First-principles data

Crystal & Case & Theory & Remark & Result \\
\hline
one niobium atom incorporated on the iridium sublattice of IrSi at 3.5 Å below the silicon-terminated (011) face & axes chosen so that b < a < c & rev-vdW-DF2 & - & h_Nb above the clean-surface top atomic plane -3.31 Å; Nb offset from the lattice site 0.21 Å; Nb–Si nearest-neighbour distance 2.59 Å; Nb–Ir nearest-neighbour distance 2.69 Å; Nb Bader charge 1.18 e; max. host atom displacement 0.29 Å \\
five-coordinate site of GaF3(01-12) & ligand transfer F* + B(CH3)3 → CH3* + BF(CH3)2, which hands CH3 to a top Ga atom (originally bonded to 5 F), in-plane supercell area: 2.01 nm2 & ωB97M-V//r²SCAN+rVV10 & not checked against measurements & energy of the most stable bound configuration located relative to reactants at infinite separation -1.53 eV; reaction energy from the most strongly bound state found to the separated products 1.45 eV \\